First-principles data

Cr2GaN (R3m), (11-20) surface, 5.7 Å film; GGA-PBEsol (remark: doubtful: differences from other cells or methods may come from unequal k-meshes, smearings or other settings); maximum spin magnetic moment on a single atom 1.968 μ_B
trigonal SrMnCr₂O₈ (P3̄); AM05 (remark: not the ground state); maximum spin magnetic moment on a single atom 4.115 μ_B
macedonite (PTO), P-on-Ti substitution (PTi), 1 in every 8 substituted; r²SCAN; maximum spin magnetic moment on a single atom 0.115 μ_B
L12 VPd₃, Ge-on-Pd substitution (Ge_Pd), 1 in every 24 substituted; r²SCAN; maximum spin magnetic moment on a single atom 1.920 μ_B
Cs4RbKSb2 (P-6m2), neutral Sb vacancy (next to 8 Cs and 3 Rb), 32-atom cell; B3PW91; maximum spin magnetic moment on a single atom 0.009 μ_B
monoclinic gadolinium tantalate (P2/c); r²SCAN; maximum spin magnetic moment on a single atom 6.751 μ_B
tetragonal MnRh₂S₄ (I4₁/amd); PBEsol+U; maximum spin magnetic moment on a single atom 4.176 μ_B
monoclinic MoTlOI₄ (C2), nanosheet, 2-layer stack; HISS (remark: not the ground state); maximum spin magnetic moment on a single atom 0.538 μ_B
NbAsO5 (P4/n), Hf substituting for Nb, 1 in 4; LDA (remark: doubtful: differences from other cells or methods may come from unequal k-meshes, smearings or other settings); maximum spin magnetic moment on a single atom 0.350 μ_B
Ni5O8 (C2/m), (100) surface, 4.5 Å film; r²SCAN (remark: not the ground state); maximum spin magnetic moment on a single atom 1.440 μ_B
monoclinic manganese gallate(010) surface (C2/m), 7.5 Å thick layer; r2SCAN+rVV10 (remark: not the ground state); maximum spin magnetic moment on a single atom 4.368 μ_B
CdI2-type cobalt bromide, nanosheet, 4-layer stack; LDA+U; maximum spin magnetic moment on a single atom 2.574 μ_B